Computed values

P-doped Σ3 (110) twist grain boundary of bcc Mo, solute in place of Mo, solute density per area 2.37 nm⁻² by r2SCAN meta-GGA (remark: the solute changed the boundary's structure) -> minimum P-Mo distance 2.55 Å, q_Bader(P solute) -1.06 e, grain boundary expansion relative to the clean boundary, measured along the boundary normal -0.09 Å